Computed values

a-In–Ga–Zn–O with cation ratio In:Ga:Zn = 3:1:2, O atom (bonded to 1 Ga and 3 Zn; 2.65 Å from the defect) at interstitial H (charge -1; as H on metal; nearest metals In at 1.8 Å, Zn at 2.0 Å, Ga at 2.7 Å, In at 2.8 Å and Zn at 2.9 Å) | DFT (r2SCAN) (remark: such values missed their lab check; a learned potential made the glass; usually not the lowest form at this charge; includes a lasting rearrangement of the glass) | ¹⁷O quadrupolar coupling constant C_Q 3.99 MHz | EFG asymmetry parameter η 0.65